DFT results

transition-state theory on r²SCAN+rVV10 (no better than guessing on published processes) gives the initial uptake of MoO2Cl2 after the inhibitor butanal (100 Pa; a layer with a one-molecule gap in each cell wherever it stays) on bare TiN(100) versus amorphous HfO2 with 6.7 OH per nm² (partial pressure of the precursor: 10 Pa) (remark: this method missed its lab check on sticking probabilities; first steps on ideal surfaces, not a film's selectivity; one patch of a glass that a learned potential made; this approach missed its lab check on selectivity; uptake on HfO2 is rough) a lg of the uptake rate on TiN(100) relative to that on HfO2, at 250 °C of 0.0.